We ran revPBE on hexagonal close-packed Re and found that its C33 is 655 GPa, its C44 is 151 GPa and its C66 is 169 GPa. As measured, it has a C33 of 682.7 GPa (single crystal, 298 K, adiabatic), a C44 of 162.5 GPa (single crystal, 298 K, adiabatic) and a C66 of 171.4 GPa (hexagonal, single crystal, 298 K). We ran PBE on rhombohedral Sb and found that its C33 is 35.4 GPa, its C44 is 28.0 GPa and its C66 is 33.2 GPa. As measured, Sb (R-3m) has a C33 of 45 GPa (single crystal, 295 K), a C44 of 39.5 GPa (α-As type) and a C66 of 34.2 GPa (single crystal, 298 K).